| formula | space group | method | result |
|---|---|---|---|
| NpBr2Cl3 | Imm2 | hybrid DFT (HSE06) | calculated smallest direct gap 2.05 eV |
| C18H16BrNO2 | P-1, no. 2 | hybrid DFT (HSE06) | calculated smallest direct gap 3.73 eV; calculated band-gap energy (incl. SOC) 3.73 eV |